DFT results

the fcc Ir(111) / 3 atomic planes of N-terminated rock-salt TiN(111) / fcc Ir(111) junction, listed from the bottom up, matched at 16:13:16 surface cells, strained by up to 0.5%, each crystal's close-packed rows turned from the last one's by 14° then 14°, the two leads aligned
functional: r²SCAN
remark: an idealized interface
net Bader charge of the lower Ir normalized to interface area: 4.2 e/nm²
net Bader charge per unit area of the TiN: -8.4 e/nm²
net Bader charge per unit area of the upper Ir: 4.2 e/nm²

the gas-phase dissociative electron attachment e⁻ + WCl(NH2) → WCl + NH2⁻
functional: r2SCAN-D4//ωB97X-D3(BJ)
remark: not checked against measurements; a ground state's spin is unsure
thermochemical threshold at 0 K: 3.55 eV

SiO₂ on polar-face Al₀.₂₅Ga₀.₇₅N, Ga atom (bonded to 1 H at 1.53 Å and 3 N at 1.97 to 1.99 Å; 0.7 Å into the Al0.25Ga0.75N from the interface at the metal face (0001) of Al0.25Ga0.75N) in a stack
functional: r2SCAN ΔSCF on HSE06 geometries
remark: atoms' shifts narrowly missed their lab check; one small model of the interface
Ga 2p BE shift (reference: mean peak position inside the Al₀.₂₅Ga₀.₇₅N): -0.40 eV

TiAlN₂ (I4₁/amd), diffusion of interstitial F, in its equilibrium configuration F kicks out a host N atom and occupies its site
functional: r²SCAN
remark: not checked against measurements; reaching this path from the most stable site may cost more
classical energy barrier to three-dimensional migration (no ZPE): 0.92 eV
3D migration energy barrier Em with zero-point correction: 0.93 eV

monoclinic HfO2 (P21/c), interstitial H next to interstitial H, charge -1, spin 1/2, about Ci symmetry, nucleus: O with 4 Hf at 2.13 to 2.24 Å, 4.08 Å from the atom with the most spin, mean of 2 alike
functional: PBEsol on HSE06 geometries
remark: this charge is never the stable one
¹⁷O Fermi contact term: -2.73 MHz
b(¹⁷O) in A∥ = a + 2b: -0.78 MHz
¹⁷O nuclear quadrupole coupling e²Qq/h: -0.60 MHz
net unpaired spin inside the atomic Voronoi polyhedron: 0.008 electrons

(110) surface of molybdenum carrying 3.6 Cl per nm² on the terrace, etch step *MoCl3 + *Cl → MoCl4(g) (the Mo is an adatom, and takes Cl from the terrace), periodic surface cell, 1.12 nm² in area
functional: RPBE//r2SCAN+rVV10
remark: not checked against measurements; a structure isn't fully relaxed; its electronic state is in doubt; the open-shell product is less sure
energy of the desorbed gaseous product relative to its adsorbed state: 3.24 eV

SiOₓ (amorphous, x = 1.75, cell formula Si₄₀O₇₀), reaction Si-Si + HF → Si-F + H-Si of one molecule with one Si-Si bond, at one representative 2.32 Å bond, attacked Si coordinated to 3 O and 1 Si, leaving Si coordinated to 3 O and 1 Si at 104°, 114° and 115° to that bond
functional: r2SCAN+rVV10
remark: this method missed its lab check on reaction energies; the glass is a bond-switching model
reaction free energy (25 °C, 1 bar of each gas): -0.45 eV
reaction free energy (400 °C, 1 bar of each gas): 0.15 eV
reaction free energy (900 °C, 1 bar of each gas): 0.93 eV

wz-GaN with a cation-site La concentration of 16.7%, (0001)-oriented film at +3% biaxial strain, single Ga₄₀La₈N₄₈ special quasirandom structure
functional: DFT-LDA
remark: not checked against measurements
vL along c at constant D: 6.68 km s⁻¹